- amorphous InGaZnO4 of low density (5.53 g/cm³), In atom (bonded to 5 O; 3.89 Å from the defect) at an O vacancy (charge 0; the missing O was bonded to 1 In, 1 Ga and 1 Zn; nearest metals Ga at 1.5 Å, Zn at 1.7 Å, In at 2.1 Å, Ga at 2.8 Å and Ga at 3.3 Å): r2SCAN meta-GGA (remark: such values missed their lab check, which had only other elements; a learned potential made the glass) C_Q(¹¹⁵In) 216 MHz, EFG asymmetry parameter η 0.85
- amorphous-phase In2O3, In atom (bonded to 5 O at 2.08 to 2.21 Å) (the 3rd highest in coupling of 3 such), sample 1, generated by quenching, no defect introduced: r2SCAN with semicore states (remark: such values missed their lab check, which had only other elements; a learned potential made the glass) C_Q(¹¹⁵In) -203 MHz
- amorphous In-Ga-Zn oxide (In:Ga:Zn = 5:1:3), In atom (bonded to 6 O; 2.70 Å from the defect) at interstitial H (charge +1; as a hydroxyl; nearest metals Zn at 2.3 Å, In at 2.6 Å, In at 2.7 Å, In at 2.7 Å and Zn at 3.0 Å): r2SCAN meta-GGA (remark: such values missed their lab check, which had only other elements; a learned potential made the glass) C_Q(¹¹⁵In) -110 MHz, EFG asymmetry parameter η 0.86
- amorphous In-Ga-Zn oxide (In:Ga:Zn = 3:1:2), In atom (bonded to 5 O; 3.38 Å from the defect) at an O vacancy (charge +2; the missing O was bonded to 3 In and 1 Zn; nearest metals In at 2.4 Å, In at 2.4 Å, In at 2.4 Å, Zn at 2.9 Å and In at 3.2 Å): HSE06 on r2SCAN geometries (remark: such values missed their lab check, which had only other elements; a learned potential made the glass) C_Q(¹¹⁵In) 165 MHz
- amorphous In-Ga-Zn-O (In:Ga:Zn = 2:2:1), In atom (bonded to 6 O at 2.06 to 2.43 Å), sample 6, generated by quenching, no defect introduced: r2SCAN with semicore states (remark: such values missed their lab check, which had only other elements; a learned potential made the glass) C_Q(¹¹⁵In) -285 MHz